First-principles data

HSE06 predicts that a Ge dangling bond (backed by two Si and one Ge) with added NH2 near the interface of SiO2 on relaxed Si0.5Ge0.5(001) (d<sub>int</sub> = 0.9 Å (in Si<sub>0.5</sub>Ge<sub>0.5</sub>, from interface #1)) (remark: one site in one model; shallow levels aren't counted; a lower structure may be missing) has a stable charge state across the Si<sub>0.5</sub>Ge<sub>0.5</sub> band gap of 0.00 e.